{"compound": "fluorinated (0001)-oriented alpha-phase Al2O3, fluorine areal density 10.2×10¹⁴ cm⁻²", "system": "reaction Al* + F* + HCOOH(g) → Al(HCOO)* + HF(g) at a top Al atom (originally bonded to 3 F and 3 O), in a rebuilt form of the surface, 1.37 nm² cell", "method": "RPBE//r²SCAN+rVV10", "remark": "not checked against measurements; the starting site has a lower form; the surface has many rebuilt forms, and lower ones may exist", "reaction energy of the ligand's uptake [eV]": -0.24}
{"compound": "α-AlF3(01-12) with one added AlF3 unit", "system": "reaction AlH2* + F* + H2(g) → AlH3* + HF(g) at the added Al atom (originally bonded to 5 F), 1.92 nm² cell", "method": "RPBE//r²SCAN+rVV10", "remark": "not checked against measurements; a state may be metastable", "reaction energy of the ligand's uptake [eV]": 1.95}